| formula | system | functional | Li-Li distance [Å] | shortest Li-H distance [Å] |
|---|---|---|---|---|
| gaseous [LiH]2 | name: lithium hydride dimer | ωB97X-D3(BJ) | 2.265 | 1.741 |